Calculated properties

Formula & System & Functional & Remark & Result \\
\hline
second transition state (TS2) on the pathway in which OH⁻ attacks Si(OH)F₂-OSiH₃ (a cluster representing SiO₂) in water and breaks its Si–O bond & 3 further explicit waters, etchant at 1 mol/L, associative path; at this point: Si-O breaks & ωB97M-V/SMD//B3LYP-D4 & - & Wiberg bond index (WBI) for the Si-O bond to the departing group 0.14; central Si atomic charge (IAO) 2.01 e; IAO partial charge of the leaving oxygen atom -1.03 e \\
amorphous In-Ga oxide (In:Ga = 3:1) & O atom (bonded to 4 In at 2.12 to 2.27 Å), defect-free, quenched sample 3 & LAK on r2SCAN geometries & such values missed their lab check; a learned potential made the glass & C_Q (e²qQ/h) of ¹⁷O -1.65 MHz \\
aqueous equilibrium HCl ⇌ Cl⁻ + H⁺ & - & LC-ωPBE-D3(BJ)/SMD//B3LYP-D4 with no outer waters and a literature proton hydration energy & the same calculation in ωB97M-V/SMD missed its lab check; the method's mean absolute error on like measurements is 3.8 log units & acidity constant pK_a at 25 °C 1.5 \\
freestanding (100)-oriented monoclinic ZrO₂ (P21/c) thin film with a thickness of 6 cation layers & in-plane lattice relaxed, with areas as cut, bare & r2SCAN+rVV10 & not checked against measurements; the k-mesh can miss a band edge & average ionization potential of the two surfaces 7.56 eV; χ (mean of both faces) 3.59 eV; calculated band-gap energy (counting any surface states) 3.96 eV \\
underdense amorphous InGaZnO₄ of density 5.24 g/cm³ & O atom (bonded to 1 Ga and 2 Zn; 3.80 Å from the defect) at interstitial H (charge -1; as H on metal; nearest metals Ga at 1.6 Å, Zn at 2.4 Å, Zn at 2.4 Å, Zn at 2.8 Å and In at 3.0 Å) & HSE06 on r2SCAN geometries & such values missed their lab check; a learned potential made the glass; usually not the lowest form at this charge & C_Q (e²qQ/h) of ¹⁷O 4.68 MHz \\
copper at the Σ5 (310)[001] symmetric tilt grain boundary in fcc iridium & substituting for Ir 2.9 Å from the boundary plane, one solute atom per 0.94 nm² & r²SCAN & this method missed its lab check & solute binding energy relative to a substitutional site in bulk Ir, negative if bound -0.09 eV \\
6-atom Mo cluster on the Pt(111) surface & - & r2SCAN+rVV10 & this method missed its lab check; reactions weren't searched for, so a lower one may exist & energy of the configuration with broken surface bonds relative to the lowest-energy intact one -2.09 eV \\
bare W(110) & reaction HfCp(NMe2)3 → C11H22HfN3* + H* (by C-H scission; HfCp(NMe2)3 = (cyclopentadienyl)tris(dimethylamido)hafnium) at a full inhibitor layer of benzenethiol (bound by PhSH → C6H5* + S* + ½ H2; 2.0 per nm²), less one molecule per cell,, 1.48 nm² cell, gas at 10 Pa & transition-state theory on rev-vdW-DF2//r2SCAN+rVV10 & not checked against measurements; with estimated vibrations & Arrhenius parameter Ea for the rate constant from the adsorbed state at 250 °C 0.64 eV; log10(k/s⁻¹) from the adsorbed state at 250 °C 6.9; lg(k_rev/s⁻¹), T = 250 °C 5.1; log10 of the reactive sticking coefficient at 250 °C -2.5 \\
fragmentation Ta(CH₃OH)(CH₃O)₂(NH)(a) → Ta(CH₃O)₂(NH)(a) + CH₃OH(a) on (101̄1)-oriented ε-TaN with nitrogen termination & - & optB88-vdW//rev-vdW-DF2 & the same calculation in rev-vdW-DF2 missed its lab check & intrinsic activation energy of the surface step, from the adsorbed reactant 0.53 eV \\
otherwise H-saturated Si(001)(2×1) & reaction SiH2Cl2(g) → SiHCl2* + H* (dissociative adsorption) at neighbouring atoms of two dimers in one row (bare Si and bare Si), 2.36 nm² cell & transition-state theory on r2SCAN+rVV10 & this method missed its lab check on barriers; a barrierless path may exist & decadic logarithm of the rate per available site in 1/s, from the gas phase over the barrier, at 1 Torr and 400 °C 3.5; decadic logarithm of the rate per available site in 1/s, from the gas phase over the barrier, at 1 Torr and 600 °C 3.3; decadic logarithm of the rate per available site in 1/s, from the gas phase over the barrier, at 1 Torr and 800 °C 3.1; decadic logarithm of the rate per available site in 1/s, from the gas phase over the barrier, at 1 Torr and 1000 °C 3.1; log10 of the surface reaction rate constant in s⁻¹, starting from the adsorbed state, at 400 °C 11.9; log10 of the surface reaction rate constant in s⁻¹, starting from the adsorbed state, at 600 °C 12.0 \\
Al₂O₃-on-Al₀.₂₅Ga₀.₇₅N heterostructure with (0001) substrate orientation & O atom (bonded to 3 Al at 1.85 to 1.90 Å; 2.4 Å from the defect's centre; 1.3 Å into the amorphous Al2O3 from the interface at the N face (000-1) of Al0.25Ga0.75N) at an O vacancy (charge +1; spin moment 1 μB; 3.2 Å into the amorphous Al2O3 from the interface at the N face (000-1) of Al0.25Ga0.75N) in a stack & HSE06 ΔSCF & atoms' shifts narrowly missed their lab check; one small model of the interface; the glass has partly ordered; the mean of any spin-split line & O 1s chemical shift from the average binding energy in the bulk-like region of the amorphous Al₂O₃ in the absence of the defect 0.86 eV \\
amorphous InGaZnO_x (In/Ga/Zn molar ratio 2/1/3) & In atom (bonded to 6 O at 2.14 to 2.32 Å), defect-free, quenched sample 1 & LAK on r2SCAN geometries & such values missed their lab check, which had only other elements; a learned potential made the glass & ¹¹⁵In quadrupolar coupling constant C_Q -156 MHz \\